DFT results

Within ωB97X-D3(BJ), the gas-phase ligand-exchange reaction BBr(CH3)2 + Al(CH3)3 → B(CH3)3 + Al(CH3)2Br is found to have a B–C internuclear separation for the new bond in the first-listed product of 1.58 Å, a Mayer bond order of the new B-C bond in the first product of 1.19, a Hirshfeld partial charge on the B atom of the first product of 0.20 e, a distance between the newly bonded Al and Br atoms in the second product of 2.27 Å, a Mayer's bond order for the new aluminum-bromine bond in the second-listed product of 1.12 and a Hirshfeld (stockholder) charge on the second product's Al atom of 0.55 e.